First-principles data

With LAK on r2SCAN geometries, we obtain for an O atom (neighbours Ga at 1.90 Å (which has 4 O), Ga at 1.90 Å (4 O), Zn at 2.09 Å (4 O), Zn at 2.20 Å (5 O); 2.72 Å from the defect) at an O vacancy (charge +2; the missing O was bonded to 1 Ga and 3 Zn; nearest metals Zn at 2.1 Å, Zn at 2.6 Å, Zn at 2.7 Å, Ga at 2.9 Å and In at 3.5 Å) in am-InGaZnO$_{4}$ (remark: such values missed their lab check; a learned potential made the glass) a nuclear quadrupole coupling constant C_Q of ¹⁷O of 3.68 MHz and an asymmetry parameter of the nuclear quadrupole interaction of 0.12.